We ran r2SCAN+rVV10 on LaSiH (No. 63) and found that its majority-minus-minority spin polarisation of the current is 0.0 %, its RMS Fermi velocity vF,rms is 5.46 10⁵ m/s, its smallest principal value of the plasma frequency tensor is 2.24 eV, its resistivity scaling figure of merit ρ0 × λ is 41.5 10⁻¹⁶ Ω m², its minimum ρλ over the transport axes is 33.0 10⁻¹⁶ Ω m² and its resistivity scaling figure of merit ρ0 × λ (worst axis) is 51.9 10⁻¹⁶ Ω m².
When ZnGa6Al (No. 6) is calculated with r2SCAN+rVV10, the majority-minus-minority spin polarisation of the current is 0.0 %, the RMS Fermi velocity vF,rms is 9.28 10⁵ m/s, the smallest principal value of the plasma frequency tensor is 3.02 eV, the resistivity scaling figure of merit ρ0 × λ is 19.3 10⁻¹⁶ Ω m², the minimum ρλ over the transport axes is 10.5 10⁻¹⁶ Ω m² and the resistivity scaling figure of merit ρ0 × λ (worst axis) is 43.3 10⁻¹⁶ Ω m².